Calculations on wurtzite Al0.67Sc0.33N with Mg on 4.17% of the cation sites and Ti on 4.17% of the cation sites (stress-free, one quasi-random Al28Sc16Ti2Mg2N48 cell) with r²SCAN yield an open-circuit longitudinal sound velocity along the c axis of 8.55 km s⁻¹. Calculations on Zn-W co-doped wurtzite AlN with 12.5% Zn and 4.17% W on the cation sites (fully relaxed, single Al₄₀Zn₆W₂N₄₈ SQS) with GGA-PBEsol yield an open-circuit longitudinal sound velocity along the c axis of 8.97 km s⁻¹. With GGA-PBEsol, we obtain for w-AlN:In with In at 16.7% of cation sites ((0001) growth plane, +2% biaxial strain, disorder represented by a single quasi-random Al₄₀In₈N₄₈ supercell) (remark: not checked against measurements) an open-circuit longitudinal sound velocity along the c axis of 8.93 km s⁻¹. With GGA-PBEsol, we obtain for wurtzite Zn0.67Mg0.33O with Sc on 4.17% of the cation sites and compensating vacancies on 2.08% of the cation sites (stress-free, one quasi-random Zn29Mg16Sc2O48 cell) (remark: not checked against measurements) an open-circuit longitudinal sound velocity along the c axis of 6.37 km s⁻¹. Calculations on w-Al₀.₇₅Sc₀.₂₅N:La with La at 8.33% of cation sites ((0001) growth plane, +3% biaxial strain, disorder represented by a single quasi-random Al₃₂Sc₁₂La₄N₄₈ supercell) with GGA-PBEsol (remark: not checked against measurements) yield an open-circuit longitudinal sound velocity along the c axis of 7.75 km s⁻¹. With r2SCAN+rVV10, we obtain for Zn-W co-doped wurtzite GaN with 6.25% Zn and 2.08% W on the cation sites (fully relaxed, single Ga₄₄Zn₃WN₄₈ SQS) (remark: not checked against measurements) an open-circuit longitudinal sound velocity along the c axis of 7.80 km s⁻¹. Calculations on wurtzite GaN with Mg on 8.33% of the cation sites and Hf on 8.33% of the cation sites ((0001) film at +2% biaxial strain, one quasi-random Ga40Mg4Hf4N48 cell) with r²SCAN (remark: not checked against measurements) yield an open-circuit longitudinal sound velocity along the c axis of 7.06 km s⁻¹. With GGA-PBEsol, we obtain for wurtzite AlN with Zn on 16.7% of the cation sites and Si on 16.7% of the cation sites ((0001) film at +3% biaxial strain, one quasi-random Al32Zn8Si8N48 cell) (remark: not checked against measurements) an open-circuit longitudinal sound velocity along the c axis of 9.40 km s⁻¹.